Computed values

HSE06 run on V_O near the a-Al2O3/bixbyite-In2O3(001) interface, interface 1, depth 5.2 Å into a-Al2O3, 3 aluminum neighbors (remark: one site in one model; one charge is only metastable; the defect moves or rebonds away from this site; not converged with the cell's size; this method missed its lab check; includes rebonding) finished: vertical level above valence band of bixbyite In2O3 (charge 0 to +1) = 0.85 eV, mass-weighted displacement ΔQ between the charge states (+1/0) = 12.4 amu^½ Å